{"compound": "Ti2InN", "space_group": "P6_3/mmc", "system": "(10-10) surface", "method": "BEEF-vdW, on RPBE's structures", "adsorption energy of H by BEEF-vdW [eV]": -0.42}
{"compound": "TiNbMo", "space_group": "Fmm2", "method": "DFT (r2SCAN)", "density [g/cm³]": 7.81, "energy above competing phases [meV/atom]": 71, "states at Fermi level [per eV per atom]": 1.19}
{"compound": "BaSr2RhO5", "space_group": "Immm", "method": "DFT (r2SCAN)", "bulk modulus [GPa]": 118}
{"compound": "L21 Pd2ZrIn", "system": "treated as non-magnetic", "method": "DFT (r2SCAN)", "volume [Å³/atom]": 17.8}
{"compound": "Mg3In5", "space_group": "I4/mmm", "method": "r²SCAN+rVV10", "energy of formation [eV/atom]": -0.10}
{"compound": "AgGeSiP3", "space_group": "Cc", "method": "hybrid DFT (HSE06)", "calculated band gap [eV]": 0.55}
{"compound": "LiTi4O8", "space_group": "Cm", "system": "(010) surface", "method": "DFT (r2SCAN)", "surface energy [J/m2]": 0.81}
{"compound": "Sr2ZnTeO6", "space_group": "C2/m", "method": "hybrid DFT (HSE06)", "energy of formation [eV/atom]": -2.05}
{"compound": "TlTaSe3", "space_group": "Pnma", "method": "HSE06+D3", "calculated band gap [eV]": 0.39}
{"compound": "Ba2InGaO5", "space_group": "Imma", "method": "hybrid DFT (HSE06)", "complexity factor of the electrons in HSE06": 1, "electron mass in HSE06, in the lightest direction [mₑ]": 0.28, "electron mass in HSE06, in the heaviest direction [mₑ]": 0.30, "least vertical distance from the electrons' band to the next, near its edge, in HSE06 [eV]": 1.87, "assured complexity factor of the electrons in HSE06": 1, "assured density-of-states mass of the electrons in HSE06 [mₑ]": 0.29}
{"compound": "CdBeTe2", "space_group": "Pna2_1", "method": "hybrid DFT (HSE06)", "calculated least direct gap [eV]": 2.73}
{"compound": "AgHg2GaSe4", "space_group": "I-42m", "system": "start: HSE06", "method": "G0W0@HSE06", "least direct gap by G0W0 from HSE06 [eV]": 0.72, "excess of the least direct gap over the band gap by G0W0 from HSE06 [eV]": 0.00}
{"compound": "NaCl-type indium antimonide", "method": "r²SCAN+rVV10", "density [g/cm³]": 7.08, "energy above competing phases [meV/atom]": 145, "cohesive energy [eV/atom]": 2.78, "states at Fermi level [per eV per atom]": 0.59, "observed": "InSb (zincblende, F-43m): density = 5.7751 g/cm³ (300 K), cohesive energy = 2.8 eV per atom"}
{"compound": "Na7Al2Sb5", "space_group": "P21/m", "method": "hybrid DFT (HSE06)", "calculated band gap [eV]": 0.76}
{"compound": "Ac4AsTe3", "space_group": "Cmmm", "method": "DFT (r2SCAN)", "density [g/cm³]": 7.73, "energy above competing phases [meV/atom]": 2, "cohesive energy [eV/atom]": 4.78, "states at Fermi level [per eV per atom]": 0.48}
{"compound": "magnesium chromate", "space_group": "Cmcm", "method": "a learned potential, on slabs that it relaxed and DFT didn't", "mean surface energy of the equilibrium shape, from slabs that a learned potential relaxed and DFT didn't [J/m²]": 0.67, "share of the equilibrium shape on its main form of face, from slabs that a learned potential relaxed and DFT didn't [%]": 34, "flatness of the equilibrium shape, from slabs that a learned potential relaxed and DFT didn't": 1.23, "elongation of the equilibrium shape, from slabs that a learned potential relaxed and DFT didn't": 1.21, "sphericity of the equilibrium shape, from slabs that a learned potential relaxed and DFT didn't": 0.92}